{"compound": "Cs2RbAsF6", "space_group": "Fm-3m, no. 225", "system": "(110)-oriented surface, film thickness 6.6 Å", "method": "HISS+SOC", "calculated band gap [eV]": 5.7}
{"compound": "Ta5Ru3", "space_group": "P4/mmm", "system": "(110) surface, 6.7 Å film", "method": "hybrid DFT (HSE06)", "calculated band gap [eV]": 0.0}